Calculated properties

formula	system	method	remark	mean qB(Y) [e]	mean qB(Hf) [e]	mean qB(Zr) [e]	mean qB(O) [e]
tetragonal (P42/nmc) Hf0.5Zr0.5O2 with Y on 6.25% of the cation sites and compensating vacancies on 1.56% of the O sites	clamped to the polar phase's (001) plane at +1% biaxial strain, in its own lowest orientation, one quasi-random Hf15Zr15Y2O63 cell	r2SCAN+rVV10	the tetragonal cell is distorted, and is tetragonal only on average	2.27	2.73	2.69	-1.36